Computed values

## MoO2(NH) adsorbed on the Mo/N-terminated (001) surface of β-Mo2N
RPBE//rev-vdW-DF2 results
remark: the same calculation in rev-vdW-DF2 missed its lab check
formation energy relative to Mo(s), NH3(g), H2O(g) and H2(g): -1.41 eV

## C in place of O in the a-SiO2 stack between W(110) electrodes, with an added 1.8 O/nm², 1.2 Å from the electrode's outer plane at interface 1, at a site bonded to 1 Si + 2 W, 8.8×10¹³ per cm²
DFT (r2SCAN) results
remark: one site in one model; not checked against measurements
defect formation energy (DFE) at the electrode's E_F, w.r.t. C(graphite) and molecular O2: 3.71 eV

## nitrogen incorporated in place of oxygen in an amorphous In-Ga-O network (In-to-Ga ratio of 1 to 2), at an O site originally bonded to Ga at 1.88 Å, Ga at 1.94 Å, Ga at 2.03 Å, Ga at 2.07 Å
HSE06 (relaxed in HSE06) results
remark: a learned potential made the glass; not checked against measurements, and a related check on crystals missed; one site in one model
incorporation energy of ½N2 into the O vacancy (initial charge 0, final charge -1, Fermi energy at the CBM, negative if exothermic): 0.28 eV
incorporation energy of ½N2 into the O vacancy (initial charge +2, final charge -1, Fermi energy at the CBM, negative if exothermic): -0.08 eV

## amorphous SiO2 with an areal OH density of 4.1 groups/nm², reaction O-H* + O-SiMe2(NMe2)* → (O)2SiMe2* + HNMe2 (later ligand exchange; following O-H* + SiMe2(NMe2)2 → O-SiMe2(NMe2)* + HNMe2; the grafted Si is bonded to one O of the surface), 1.45 nm² cell
r²SCAN+rVV10 results
remark: not checked against measurements; one patch of a glass that a learned potential made
reaction energy ΔE_r to the isolated products: 0.24 eV
reaction energy with products still adsorbed: -0.12 eV
desorption energy of the volatile product: 0.37 eV